DFT results

Task: estimate the r2SCAN+SOC result for Ti2RhPt (P4/mmm).
Answer: near-Fermi-level density of states (DOS, window half-width ≈ 0.4 eV) 1.032 states/eV per atom

Task: estimate the HSE06 result for Zn3Y2Mn (P4/mmm).
Answer: near-Fermi-level density of states (DOS, window half-width ≈ 0.4 eV) 0.459 states/eV per atom, degree of spin polarisation around EF -23.81 % and largest single-site spin moment (m_max) 4.483 Bohr magnetons

Task: estimate the rev-vdW-DF2 result for Cu3AsS4 (Pmn21) (+1% biaxial strain in the (100) plane, other dimensions held).
Answer: near-Fermi-level density of states (DOS, window half-width ≈ 0.4 eV) 0.222 states/eV per atom

Q: What does LDA (VWN) give for TaNi3 (Fmmm)?
A: The near-Fermi-level density of states (DOS, window half-width ≈ 0.4 eV) is 0.445 states/eV per atom.

Q: What does vdW-DF-cx give for TaW2N3 (P63mc)?
A: The near-Fermi-level density of states (DOS, window half-width ≈ 0.4 eV) is 0.682 states/eV per atom.

Task: estimate the PBEsol result for CaSn2Ge2 (C2/m).
Answer: near-Fermi-level density of states (DOS, window half-width ≈ 0.4 eV) 0.304 states/eV per atom and maximum zone-centre vibrational frequency of the computational cell 173.4 cm⁻¹

Task: estimate the HISS result for LaGaAl3 (Fmm2).
Answer: near-Fermi-level density of states (DOS, window half-width ≈ 0.4 eV) 0.385 states/eV per atom

Task: estimate the r2SCAN result for Rh3As2 (P-4m2).
Answer: near-Fermi-level density of states (DOS, window half-width ≈ 0.4 eV) 0.536 states/eV per atom and maximum zone-centre vibrational frequency of the computational cell 272.7 cm⁻¹

Task: estimate the r2SCAN result for W2GaC (Cm).
Answer: near-Fermi-level density of states (DOS, window half-width ≈ 0.4 eV) 0.544 states/eV per atom

Task: estimate the PBEsol result for Ag3AsO4 (P-43n) (biaxial ε∥ = +3%, (001) plane).
Answer: near-Fermi-level density of states (DOS, window half-width ≈ 0.4 eV) 0.293 states/eV per atom, strain-induced change in total energy 5.303 meV atom⁻¹ and direction-averaged in-plane stress σip (positive for tension) 1.960 GPa

Q: What does r2SCAN give for Ag4InGaO8 (I-4)?
A: The near-Fermi-level density of states (DOS, window half-width ≈ 0.4 eV) is 0.470 states/eV per atom and the maximum zone-centre vibrational frequency of the computational cell is 555.5 cm⁻¹.

Q: What does r2SCAN-L give for TiMo3Si2C6 (P3m1) (+1.5% [0001] uniaxial strain)?
A: The near-Fermi-level density of states (DOS, window half-width ≈ 0.4 eV) is 0.443 states/eV per atom, the strain-induced change in total energy is 2.622 meV atom⁻¹ and the uniaxial stress σ (positive in tension) is 4.577 GPa.

Task: estimate the AM05 result for ZrAu2CuZn2 (C2/m).
Answer: near-Fermi-level density of states (DOS, window half-width ≈ 0.4 eV) 0.509 states/eV per atom

Task: estimate the r2SCAN+rVV10 result for Zr2HfNbSe8 (C2/m) (biaxial ε∥ = -1%, (100) plane).
Answer: near-Fermi-level density of states (DOS, window half-width ≈ 0.4 eV) 0.330 states/eV per atom, strain-induced change in total energy 1.429 meV atom⁻¹ and direction-averaged in-plane stress σip (positive for tension) -0.961 GPa

Q: What does r2SCAN give for Ge5C (P21) (+4.5% uniaxial strain along [010])?
A: The near-Fermi-level density of states (DOS, window half-width ≈ 0.4 eV) is 0.174 states/eV per atom and the uniaxial stress σ (positive in tension) is 0.948 GPa.

Q: What does r2SCAN give for Y6Zn4AlGa (C2/m)?
A: The near-Fermi-level density of states (DOS, window half-width ≈ 0.4 eV) is 0.673 states/eV per atom, the maximum zone-centre vibrational frequency of the computational cell is 249.9 cm⁻¹ and the enthalpy of mixing ΔH_mix from the P-3m1 end members Y3Zn2Ga and Y3Zn2Al is -0.362 meV atom⁻¹.

Task: estimate the PBEsol result for AlB2-type LuB2.
Answer: near-Fermi-level density of states (DOS, window half-width ≈ 0.4 eV) 0.282 states/eV per atom

Task: estimate the LDA result for post-perovskite CaRuO3 (remark: doubtful: a missing or small moment may come from starting with too little spin, or none).
Answer: near-Fermi-level density of states (DOS, window half-width ≈ 0.4 eV) 0.717 states/eV per atom

Task: estimate the PBEsol result for BaCaCu4In2 (Pmm2).
Answer: near-Fermi-level density of states (DOS, window half-width ≈ 0.4 eV) 0.524 states/eV per atom, Voigt–Reuss–Hill shear modulus 19.61 GPa, Hill-averaged Young's modulus 52.34 GPa, maximum zone-centre vibrational frequency of the computational cell 216.6 cm⁻¹, enthalpy of mixing ΔH_mix from the Pmma end members CaCu2In and BaCu2In 33.97 meV atom⁻¹ and isotropic Poisson ratio (VRH) 0.335

Task: estimate the r2SCAN result for Y2Ag3AuIn2 (P-4m2).
Answer: near-Fermi-level density of states (DOS, window half-width ≈ 0.4 eV) 0.347 states/eV per atom, maximum zone-centre vibrational frequency of the computational cell 171.7 cm⁻¹ and enthalpy of mixing ΔH_mix from the Fm-3m end members YAg2In and YAu2In -6.540 meV atom⁻¹

Q: What does PBEsol give for MnFe2Ga3 (Cmmm)?
A: The near-Fermi-level density of states (DOS, window half-width ≈ 0.4 eV) is 0.666 states/eV per atom, the Voigt–Reuss–Hill shear modulus is 68.69 GPa, the Hill-averaged Young's modulus is 178.1 GPa, the largest single-site spin moment (m_max) is 2.578 Bohr magnetons, the isotropic Poisson ratio (VRH) is 0.296 and the polycrystalline longitudinal sound velocity is 5.332 km/s.

Q: What does PBEsol give for antiperovskite La3InN (Pm-3m)?
A: The near-Fermi-level density of states (DOS, window half-width ≈ 0.4 eV) is 0.568 states/eV per atom, the Voigt–Reuss–Hill shear modulus is 45.64 GPa, the Hill-averaged Young's modulus is 113.1 GPa, the C11 is 143.0 GPa, the C12 is 36.73 GPa and the C44 is 41.21 GPa.

Task: estimate the AM05 result for CoPt3Si8 (Pm-3m).
Answer: near-Fermi-level density of states (DOS, window half-width ≈ 0.4 eV) 0.184 states/eV per atom and enthalpy of mixing ΔH_mix from the Fm-3m end members CoSi2 and PtSi2 -12.00 meV atom⁻¹

Q: What does PBEsol give for Ba2SrMg (Cmmm)?
A: The near-Fermi-level density of states (DOS, window half-width ≈ 0.4 eV) is 1.297 states/eV per atom.